Simulation summary

formula & symmetry & method & lowest optical phonon frequency at Γ (imaginary shown as negative) [cm^-1] \\
\hline
TaMnIr$_6$ & P4/mmm & MACE-MPA-0 (machine-learned potential) & 102.4 \\